Computed values

With r2SCAN, we obtain for LuYO₃ (C2) a 46 component of the elastic stiffness tensor in Voigt notation of -0.4 GPa.

With r2SCAN, we obtain for 8H-ZnS (P63mc) a 11 component of the elastic stiffness tensor in Voigt notation of 130 GPa, a 12 component of the elastic stiffness tensor in Voigt notation of 60.1 GPa, a 13 component of the elastic stiffness tensor in Voigt notation of 45.3 GPa, a 33 component of the elastic stiffness tensor in Voigt notation of 147 GPa and a 44 component of the elastic stiffness tensor in Voigt notation of 30.7 GPa.

Calculations on NbRhSn half-Heusler with r2SCAN yield a 11 component of the elastic stiffness tensor in Voigt notation of 260 GPa, a 12 component of the elastic stiffness tensor in Voigt notation of 126 GPa and a 44 component of the elastic stiffness tensor in Voigt notation of 73.5 GPa.

Calculations on Mo₂Se₃S (P6̄m2) with r2SCAN+rVV10 and r2SCAN yield a 11 component of the elastic stiffness tensor in Voigt notation of 197 GPa, a 12 component of the elastic stiffness tensor in Voigt notation of 49.0 GPa, a 13 component of the elastic stiffness tensor in Voigt notation of 11.1 GPa, a 33 component of the elastic stiffness tensor in Voigt notation of 48.1 GPa and a 44 component of the elastic stiffness tensor in Voigt notation of 15.6 GPa.

With r2SCAN, we obtain for Zn2SnSiN4 (Pmn21) a 44 component of the elastic stiffness tensor in Voigt notation of 76.2 GPa, a 55 component of the elastic stiffness tensor in Voigt notation of 79.8 GPa and a 66 component of the elastic stiffness tensor in Voigt notation of 88.7 GPa.

Calculations on Sc₃BO₆ (Cmc2₁) with r2SCAN yield a 44 component of the elastic stiffness tensor in Voigt notation of 72.8 GPa, a 55 component of the elastic stiffness tensor in Voigt notation of 79.9 GPa and a 66 component of the elastic stiffness tensor in Voigt notation of 50.5 GPa.

With r2SCAN+rVV10 and r2SCAN, we obtain for Sr₄Bi₂O (I4mm) a 11 component of the elastic stiffness tensor in Voigt notation of 89.4 GPa, a 12 component of the elastic stiffness tensor in Voigt notation of 21.8 GPa, a 13 component of the elastic stiffness tensor in Voigt notation of 24.2 GPa, a 33 component of the elastic stiffness tensor in Voigt notation of 50.0 GPa, a 44 component of the elastic stiffness tensor in Voigt notation of 24.7 GPa and a 66 component of the elastic stiffness tensor in Voigt notation of 36.0 GPa.

With r2SCAN and HSE06, we obtain for CuZrTiO₅ (P2₁2₁2₁) a 44 component of the elastic stiffness tensor in Voigt notation of 42.3 GPa, a 55 component of the elastic stiffness tensor in Voigt notation of 64.1 GPa and a 66 component of the elastic stiffness tensor in Voigt notation of 100 GPa.

Calculations on InAl₃As₄ (P4̄3m) with r2SCAN yield a 11 component of the elastic stiffness tensor in Voigt notation of 107 GPa, a 12 component of the elastic stiffness tensor in Voigt notation of 53.2 GPa and a 44 component of the elastic stiffness tensor in Voigt notation of 51.9 GPa.

With r2SCAN, we obtain for WO2(TeO3) (Cc) a 44 component of the elastic stiffness tensor in Voigt notation of 46.2 GPa, a 55 component of the elastic stiffness tensor in Voigt notation of 38.4 GPa, a 66 component of the elastic stiffness tensor in Voigt notation of 23.8 GPa, a 15 component of the elastic stiffness tensor in Voigt notation of -1.5 GPa, a 25 component of the elastic stiffness tensor in Voigt notation of -10.2 GPa and a 35 component of the elastic stiffness tensor in Voigt notation of -11.0 GPa.

Calculations on beta-gallium oxyhydroxide (Pmn2₁) with r2SCAN yield a 44 component of the elastic stiffness tensor in Voigt notation of 130 GPa, a 55 component of the elastic stiffness tensor in Voigt notation of 88.5 GPa and a 66 component of the elastic stiffness tensor in Voigt notation of 83.1 GPa.

With r2SCAN, we obtain for CaZn3O4 (Cm) a 46 component of the elastic stiffness tensor in Voigt notation of -3.2 GPa.

With r2SCAN, we obtain for GeRuS (Pmn2₁) a 44 component of the elastic stiffness tensor in Voigt notation of 136 GPa, a 55 component of the elastic stiffness tensor in Voigt notation of 74.5 GPa and a 66 component of the elastic stiffness tensor in Voigt notation of 122 GPa.

Calculations on LaFeIrO₆ (P312) with r2SCAN+U and HSE06 yield a 11 component of the elastic stiffness tensor in Voigt notation of 236 GPa, a 12 component of the elastic stiffness tensor in Voigt notation of 129 GPa, a 13 component of the elastic stiffness tensor in Voigt notation of 101 GPa, a 33 component of the elastic stiffness tensor in Voigt notation of 161 GPa, a 44 component of the elastic stiffness tensor in Voigt notation of 53.5 GPa and a 15 component of the elastic stiffness tensor in Voigt notation of -21.4 GPa.

Calculations on LiBaB₃S₆ (Cc) with r2SCAN yield a 44 component of the elastic stiffness tensor in Voigt notation of 6.6 GPa, a 55 component of the elastic stiffness tensor in Voigt notation of 5.9 GPa, a 66 component of the elastic stiffness tensor in Voigt notation of 17.6 GPa, a 15 component of the elastic stiffness tensor in Voigt notation of 6.6 GPa, a 25 component of the elastic stiffness tensor in Voigt notation of 0.5 GPa and a 35 component of the elastic stiffness tensor in Voigt notation of -0.1 GPa.

Calculations on beta-silver gallium oxide with r2SCAN yield a 44 component of the elastic stiffness tensor in Voigt notation of 21.5 GPa, a 55 component of the elastic stiffness tensor in Voigt notation of 15.7 GPa and a 66 component of the elastic stiffness tensor in Voigt notation of 6.5 GPa.

Calculations on Sr₃Ga₃Ge₂NbO₁₄ (P321) with r2SCAN yield a 11 component of the elastic stiffness tensor in Voigt notation of 149 GPa, a 12 component of the elastic stiffness tensor in Voigt notation of 67.1 GPa, a 13 component of the elastic stiffness tensor in Voigt notation of 72.7 GPa, a 33 component of the elastic stiffness tensor in Voigt notation of 195 GPa, a 44 component of the elastic stiffness tensor in Voigt notation of 51.2 GPa and a 14 component of the elastic stiffness tensor in Voigt notation of -6.0 GPa.

With r2SCAN, we obtain for AgCu₂PS₄ (Pmn2₁) a 11 component of the elastic stiffness tensor in Voigt notation of 113 GPa, a 12 component of the elastic stiffness tensor in Voigt notation of 61.8 GPa, a 13 component of the elastic stiffness tensor in Voigt notation of 55.7 GPa, a 22 component of the elastic stiffness tensor in Voigt notation of 111 GPa, a 23 component of the elastic stiffness tensor in Voigt notation of 48.6 GPa and a 33 component of the elastic stiffness tensor in Voigt notation of 145 GPa.

With r2SCAN, we obtain for Zn₂SnSiP₄ (I4̄) a 11 component of the elastic stiffness tensor in Voigt notation of 128 GPa, a 12 component of the elastic stiffness tensor in Voigt notation of 57.4 GPa, a 13 component of the elastic stiffness tensor in Voigt notation of 61.0 GPa, a 33 component of the elastic stiffness tensor in Voigt notation of 128 GPa, a 44 component of the elastic stiffness tensor in Voigt notation of 65.1 GPa and a 66 component of the elastic stiffness tensor in Voigt notation of 63.3 GPa.

Calculations on Y₄Al₄O₁₁ (Pm) with r2SCAN yield a 46 component of the elastic stiffness tensor in Voigt notation of 1.6 GPa.

Calculations on SrSn₃Se₄ (Pm) with r2SCAN+rVV10 and r2SCAN yield a 44 component of the elastic stiffness tensor in Voigt notation of 14.2 GPa, a 55 component of the elastic stiffness tensor in Voigt notation of 12.2 GPa, a 66 component of the elastic stiffness tensor in Voigt notation of 43.0 GPa, a 15 component of the elastic stiffness tensor in Voigt notation of 4.6 GPa, a 25 component of the elastic stiffness tensor in Voigt notation of -1.0 GPa and a 35 component of the elastic stiffness tensor in Voigt notation of 7.5 GPa.

Calculations on Cu₃Ga₃SiSe₈ (P4̄) with r2SCAN yield a 16 component of the elastic stiffness tensor in Voigt notation of 0.2 GPa.

With r2SCAN, we obtain for Cu2SiS3 (Cmc21) a 11 component of the elastic stiffness tensor in Voigt notation of 142 GPa, a 12 component of the elastic stiffness tensor in Voigt notation of 65.0 GPa, a 13 component of the elastic stiffness tensor in Voigt notation of 50.4 GPa, a 22 component of the elastic stiffness tensor in Voigt notation of 142 GPa, a 23 component of the elastic stiffness tensor in Voigt notation of 51.8 GPa and a 33 component of the elastic stiffness tensor in Voigt notation of 179 GPa.

With r2SCAN, we obtain for Zr₂Pd₂AlBi (I4̄2d) a 11 component of the elastic stiffness tensor in Voigt notation of 184 GPa, a 12 component of the elastic stiffness tensor in Voigt notation of 90.6 GPa, a 13 component of the elastic stiffness tensor in Voigt notation of 87.9 GPa, a 33 component of the elastic stiffness tensor in Voigt notation of 181 GPa, a 44 component of the elastic stiffness tensor in Voigt notation of 62.3 GPa and a 66 component of the elastic stiffness tensor in Voigt notation of 61.5 GPa.

Calculations on SrNbVO₆ (P3) with r2SCAN yield a 15 component of the elastic stiffness tensor in Voigt notation of 20.9 GPa.

Calculations on BiMoO₄ (Pnc2) with r2SCAN+U and HSE06 yield a 11 component of the elastic stiffness tensor in Voigt notation of 226 GPa, a 12 component of the elastic stiffness tensor in Voigt notation of 121 GPa, a 13 component of the elastic stiffness tensor in Voigt notation of 58.3 GPa, a 22 component of the elastic stiffness tensor in Voigt notation of 207 GPa, a 23 component of the elastic stiffness tensor in Voigt notation of 79.5 GPa and a 33 component of the elastic stiffness tensor in Voigt notation of 127 GPa.

With r2SCAN and HSE06, we obtain for copper(II) iodate (P2₁) a 46 component of the elastic stiffness tensor in Voigt notation of 1.0 GPa.

With r2SCAN+rVV10 and r2SCAN, we obtain for Cd₂TeS (R3m) a 11 component of the elastic stiffness tensor in Voigt notation of 74.3 GPa, a 12 component of the elastic stiffness tensor in Voigt notation of 38.8 GPa, a 13 component of the elastic stiffness tensor in Voigt notation of 35.9 GPa, a 33 component of the elastic stiffness tensor in Voigt notation of 81.6 GPa, a 44 component of the elastic stiffness tensor in Voigt notation of 11.6 GPa and a 14 component of the elastic stiffness tensor in Voigt notation of -6.2 GPa.

Calculations on HgZnSe₂ (Cm) with r2SCAN+rVV10 and r2SCAN yield a 46 component of the elastic stiffness tensor in Voigt notation of 6.4 GPa.

Calculations on CdSiN₂ (Pna2₁) with r2SCAN yield a 44 component of the elastic stiffness tensor in Voigt notation of 104 GPa, a 55 component of the elastic stiffness tensor in Voigt notation of 71.5 GPa and a 66 component of the elastic stiffness tensor in Voigt notation of 112 GPa.

Calculations on Cu₂Ga₂SeS₃ (C2) with r2SCAN yield a 44 component of the elastic stiffness tensor in Voigt notation of 50.4 GPa, a 55 component of the elastic stiffness tensor in Voigt notation of 33.1 GPa, a 66 component of the elastic stiffness tensor in Voigt notation of 52.0 GPa, a 15 component of the elastic stiffness tensor in Voigt notation of -13.2 GPa, a 25 component of the elastic stiffness tensor in Voigt notation of 0.4 GPa and a 35 component of the elastic stiffness tensor in Voigt notation of 14.6 GPa.

With r2SCAN+rVV10 and r2SCAN, we obtain for GeAs₄Se₈ (F4̄3m) a 11 component of the elastic stiffness tensor in Voigt notation of 43.3 GPa, a 12 component of the elastic stiffness tensor in Voigt notation of 38.6 GPa and a 44 component of the elastic stiffness tensor in Voigt notation of 11.2 GPa.